{"formula": "initially clean monoclinic HfO2(-111) with 6.9 O per nm² each replaced by 2 Cl", "case": "1.31 nm² surface cell", "xc": "r2SCAN+rVV10", "remark": "a rebuilt layer, which a real surface needn't reach; from a provisional projection", "average Cl–Hf ICOHP of added Cl bonded to 1 Hf [eV]": -5.92, "avg. Cl-Hf bond order from ICOBI, added Cl on 1 Hf": 1.07}
{"formula": "the reaction HI* → H* + I* on Si-terminated TiSi(210) (axes b < c < a)", "xc": "rev-vdW-DF2", "remark": "not checked against measurements", "reaction energy with each species adsorbed separately [eV]": -1.16}
{"formula": "the aqueous equilibrium [VO2F2]⁻ + H2O ⇌ [VO2F2(OH)]²⁻ + H⁺", "xc": "PBE0-D3(BJ)/SMD//B3LYP-D4 with no outer waters and a literature proton hydration energy", "remark": "the same calculation in ωB97M-V/SMD missed its lab check; the method's mean absolute error on like measurements is 4.1 log units", "negative base-10 logarithm of the acid dissociation constant at 25 °C": 18.3}
{"formula": "the gas-phase dissociative ionization e⁻ + SnCl(OH)3 → Sn(OH)3⁺ + Cl + 2 e⁻", "xc": "B2GP-PLYP-D3(BJ)//ωB97X-D3(BJ)", "remark": "not checked against measurements", "thermodynamic threshold energy at 0 K [eV]": 11.73}
{"formula": "a-InGaZnO (In:Ga:Zn = 3:1:1) with one O atom replaced by N", "case": "fourfold-coordinated O site, originally 1.86 Å from Ga, 2.06 Å from Zn, 2.34 and 2.48 Å from two In", "xc": "HISS", "remark": "a learned potential made the glass; not checked against measurements, and a related check on crystals missed; one site in one model", "transition level (-1/+1) below E_c [eV]": 0.70, "transition level (-1/+1) above E_v [eV]": 2.53}
{"formula": "epitaxial In0.5Ga0.5As constrained to the in-plane lattice of its InP(001) substrate", "case": "In atom (bonded to 4 As at 2.62 Å; 8.1 Å into the In0.5Ga0.5As from the interface) in a stack", "xc": "HSE", "remark": "one small model of the interface; the alloy is an ordered stand-in", "net charge on In from ground-state IAO population analysis [e]": 0.24}
{"formula": "a (001) superlattice of anatase TiO2 and HfO2", "case": "2 and 2 cation planes in turn, stress-free, space group P21/m, the ideal anatase cell's axes a ≤ b", "xc": "GGA-PBEsol", "remark": "the same calculation in r2SCAN+rVV10 missed its lab check", "polar soft-mode frequency ω_SM along a [1/cm]": 45, "wavenumber of the soft transverse optical phonon polarised along b [1/cm]": 149, "ω_soft (E ∥ c) [1/cm]": 293, "soft-mode share of the a-axis lattice permittivity": 0.29, "soft-mode fraction of the ionic dielectric constant along b": 0.11, "soft-mode fraction of the ionic dielectric constant along c": 0.11}
{"formula": "wurtzite GaN co-doped with Ca (8.33% of cation sites) and Hf (8.33% of cation sites)", "case": "(0001) film, +2% epitaxial strain, one Ga40Ca4Hf4N48 SQS supercell", "xc": "LDA", "remark": "not checked against measurements", "longitudinal sound velocity v_33^D [km/s]": 6.78}
{"formula": "substrate-free ZrO2 film 6 cation layers thick, cut parallel to the (110) plane of the tetragonal P42/nmc crystal", "case": "H2O adsorbed on both surfaces at 4 per 26 Å² each, indexed to lattice parameters 3.6, 3.6 and 5.2 Å", "xc": "r2SCAN+rVV10", "remark": "the same calculation in HSE06 missed its lab check; some molecules are loosely bound and turn easily; sensitive to the arrangement of H; the k-mesh can miss a band edge", "E_vac − E_VBM(bulk) averaged over both surfaces [eV]": 6.71}
{"formula": "reactant complex of the gas-phase protolysis Rh(C2H4)2(acac) + HCOOH → Rh(C2H4)2(HCOO) + Hacac", "case": "singlet; Hacac: acetylacetone (enol), acac: acetylacetonate", "xc": "ωB97X-D3(BJ)", "Rh-O internuclear distance for the bond broken in going from reactants to products [Å]": 2.05, "bond order (Mayer) of the Rh–O bond broken on going from reactants to products": 0.60, "H-O internuclear distance for the bond broken in going from reactants to products [Å]": 1.00, "bond order (Mayer) of the H–O bond broken on going from reactants to products": 0.90, "r_Rh–O (bond formed during the reaction) [Å]": 4.12, "Rh-O MBO (bond formed on reaction)": 0.00}
{"formula": "EI fragmentation CaH + e⁻ → H⁺ + Ca + 2e⁻ in the gas phase", "xc": "ωB97M-V//ωB97X-D3(BJ)", "remark": "not checked against measurements", "thermodynamic threshold energy at 0 K [eV]": 15.12}
{"formula": "gas-phase dissociation SiH3(CH2Ph) → SiH3 + CH2Ph", "xc": "CCSD(T)//ωB97X-D3(BJ)", "remark": "not checked against measurements", "bond dissociation energy (BDE) at 0 K [eV]": 3.22}
{"formula": "α-cristobalite SiO2(101) with 4.9 single Si-OH groups per nm²", "case": "reaction O-H* + ZrCp(NMe2)3 → O-Zr(C5H5)(NMe2)2* + HNMe2 (first ligand exchange), 1.63 nm² surface cell", "xc": "rev-vdW-DF2//r2SCAN+rVV10", "remark": "not checked against measurements", "reactant adsorption energy (negative if bound) [eV]": -1.01, "reaction energy with both reactants and products at infinite separation [eV]": -1.41, "E(separated products, best site found) − E(separated reactants) [eV]": -1.69, "reaction energy from separated reactants to adsorbed products, before desorption [eV]": -1.21, "E_des of the gaseous product [eV]": -0.19}
{"formula": "pseudomorphic platinum on gold (110)", "xc": "r2SCAN+rVV10", "film strain from lattice mismatch, own FCC (110) reference (+ = tensile, − = compressive) [%]": 4.5}
{"formula": "the gas-phase ion-pair formation e⁻ + AlMe(dmae) → AlMe⁺ + dmae⁻ + e⁻", "case": "dmae: 2-dimethylaminoethoxo", "xc": "ωB97M-V//ωB97X-D3(BJ)", "remark": "not checked against measurements", "thermodynamic threshold energy at 0 K [eV]": 9.87}
{"formula": "CpIr(CO)2/purge/(CH3)3CNH2/purge sequence for thermal Ir ALD on Ir(111)", "case": "doses: 10 Pa for 2 s then 100 Pa for 10 s, with 5 s purges", "xc": "a mean-field microkinetic model on optB88-vdW//rev-vdW-DF2 (worse than guessing on published processes)", "remark": "this model missed its lab check; the precursor already loosens a ligand as it lands; the model has no sink for the precursor's carbon, so any that stays limits growth; no growth of Ir, with solid C favoured; that may be false, as this functional puts deposition too far uphill", "net Ir deposition per ALD cycle at 100 °C [atoms/nm²]": 0.00, "net Ir deposition per ALD cycle at 200 °C [atoms/nm²]": 0.00, "net Ir deposition per ALD cycle at 300 °C [atoms/nm²]": 0.00, "net Ir deposition per ALD cycle at 400 °C [atoms/nm²]": 0.00}
{"formula": "amorphous oxide of In and Ga in the atomic ratio 1:1", "case": "In atom (bonded to 5 O; 3.25 Å from the defect) at an O vacancy holding one H (charge -1; as H on metal; the missing O was bonded to 3 In; nearest metals In at 1.7 Å, In at 1.9 Å, In at 2.4 Å, Ga at 3.4 Å and In at 3.4 Å)", "xc": "r²SCAN", "remark": "not checked against measurements; a learned potential made the glass; metals trap two of the electrons, and in HSE06 such forms are almost never as stable as charge +1; without the cell's charged background, about 0.2 eV higher per unit of positive charge; with the core hole its sign may differ", "initial-state In 1s core-level binding energy shift relative to the In average in the defect-free film [eV]": -0.22, "initial-state ΔBE(In 1s) vs. the same atom without the defect [eV]": 0.01}
{"formula": "one Ar atom on free-standing monolayer 1H-MoS2 with two neighbouring S vacancies in the upper face", "case": "in its physisorption well on the upper side", "xc": "r2SCAN+rVV10", "theoretical Γ-point band gap (79-atom sheet supercell) [eV]": 1.04}
{"formula": "the aqueous cleavage of the Si-O bond of SiH(OH)2-OSiH3 (a cluster model of hydrogen silsesquioxane) by HF2⁻", "case": "3 further explicit waters, etchant at 1 mol/L, associative path", "xc": "DLPNO-CCSD(T)/CBS//B3LYP-D4 plus ωB97M-V/SMD solvation", "remark": "this method missed its lab check", "ΔG‡ at 25 °C (maximum rise in G from the reactants or any prior minimum) [kJ/mol]": 42.0, "log10 of the pseudo-first-order Eyring rate constant per bond in s⁻¹ at 25 °C and 1 mol/L etchant": 5.4}
{"formula": "two-atom system of uncharged C and Ta in free space", "case": "lowest state found, φ defined by V(r) = (Z_1Z_2e²/4πε_0r)φ(r)", "xc": "scalar-relativistic r2SCAN", "remark": "not checked against measurements; lacks spin-orbit coupling, which matters here", "screening function at an interatomic distance of 0.8 Å": 0.0153, "screening function at an interatomic distance of 0.9 Å": 0.00985, "screening function at an interatomic distance of 1 Å": 0.00616, "screening function at an interatomic distance of 1.1 Å": 0.00362, "screening function at an interatomic distance of 1.2 Å": 0.00183, "screening function at an interatomic distance of 1.3 Å": 0.000569}
{"formula": "the gas-phase dissociative ionization e⁻ + NHCl → NCl + H⁺ + 2 e⁻", "xc": "PBE0-D3(BJ)//ωB97X-D3(BJ)", "remark": "not checked against measurements", "thermodynamic threshold energy at 0 K [eV]": 16.86}
{"formula": "Ti(NH2)Cl/TiN(100) with mixed N/Ti termination", "xc": "rev-vdW-DF2", "q_ads (Bader) [e]": -0.09, "change in work function due to adsorption of one adsorbate per 1.07 nm² [eV]": 0.23, "highest harmonic vibrational frequency of the adsorbate [1/cm]": 3439}
{"formula": "Pca2₁ Hf0.5Zr0.5O2 with 9.38% Co on cation sites, compensated by vacancies on 4.69% of O sites", "case": "no applied stress, one SQS realization with cell contents Zr15Hf14Co3O61", "xc": "r²SCAN", "remark": "not checked against measurements", "lattice parameter a [Å]": 5.220, "lattice parameter b [Å]": 5.054, "c [Å]": 5.079}
{"formula": "wurtzite-type Al0.67Sc0.33N substituted with magnesium on 6.25% of the cation sites and compensating nitrogen vacancies on 2.08% of the nitrogen sites", "case": "fully relaxed, single Al29Sc16Mg3N47 SQS, single domain", "xc": "GGA-PBEsol", "remark": "the same calculation in r2SCAN+rVV10 missed its lab check", "piezoelectric strain coefficient d33 [pm/V]": 39.1, "piezoelectric strain coefficient d31 [pm/V]": -13.4, "piezoelectric strain coefficient d15 [pm/V]": -2.9, "clamped-film piezoelectric coefficient d33,f along c [pm/V]": 18.20}